bare (110) face of GaAs, N atom (bonded to 2 C and Si; one of 2 alike) of intact adsorbed SiH(NMe2)3, surface concentration Γ = 0.74 nm⁻² by r2SCAN+rVV10 → bond length N-C 1.46 Å, bond length N-Si 1.70 Å, height above the adsorbate-free surface's top heavy atom 3.2 Å